First-principles data

BaPtGa2 in R-3m | r²SCAN+SOC | E_f -0.74 eV per atom
Nb2GaC MAX phase in P6_3/mmc, Sc dopant on a Nb site, 1 in 16 | GGA-PBEsol | cell parameter a 3.119 angstrom | c lattice constant 13.54 angstrom | doped-site bond distance d_avg, averaged over the 3 nearest neighbours 2.229 angstrom | relative change in volume per atom 0.543 %
ScAsTe, (010) thin film, about 8 Å thick (on the ordered crystal's own axes), with P for the outermost As | HSE06 | theoretical minimum direct energy gap 0.458 eV
BaBe2ZnB2O6F2 in P-3, N substituting for O, 5.56% N | r²SCAN+D3(BJ)-ATM | net spin magnetization integrated over the cell 1 μ_B | largest atomic spin magnetic moment 0.491 μ_B
Mg3Pd2AuGa3 in P-62m, In dopant on a Mg site, 1 in 9 | OFR2 (remark: doubtful: it includes the strain energy of another functional's geometry) | substitution energy E_sub 0.46 eV
ordered In0.5Ga0.5Sb(010) surface in Pmc2_1, 7.7 Å film | MS2 | E_vac − E_CBM 4.07 eV
Cr3Co in Pm-3n, neutral Co antisite on the Cr site, 32-atom cell | r²SCAN (remark: doubtful) | average DOS within approximately ±0.4 eV of the Fermi level 0.959 states/eV per atom | DOS spin polarization near EF 2.95 % | net spin magnetization integrated over the cell 21.55 μ_B | largest atomic spin magnetic moment 1.659 μ_B
Nb3Rh in Pm-3n, Cu dopant on a Rh site, 1 in 8 | MS0 | average DOS within approximately ±0.4 eV of the Fermi level 0.859 states/eV per atom